We ran AM05 on K2CdSiTe4 (Fmm2) (remark: doubtful: it includes the strain energy of another functional's geometry) and found that its energy relative to the I-42m order with 100% unlike pairs is 27.72 meV/atom.